Simulation summary

- amorphous HfO2 with 6.7 OH per nm², carrying the product of Ru(tmm)(CO)3 → Ru(tmm)(CO)2* + CO, reaction Ru(tmm)(CO)2* + H2 → RuH(CO)2(tmm·H)* (and then RuC6H8O2 leaves to the gas), 1.19 nm² cell, gas at 10 Pa: transition-state theory on ωB97M-V//r2SCAN+rVV10 (remark: not checked against measurements; one patch of a glass that a learned potential made) log10 of the rate constant of the reaction from the adsorbed state in s⁻¹ (250 °C) 5.1